Simulation summary

C1 Hf2 N5 Zr4 (C2/m) by SCAN (remark: doubtful: it includes the strain energy of another functional's geometry) => energy of mixing from Hf6CN5 and Zr6CN5 in the C2/m structure -4.829 meV/atom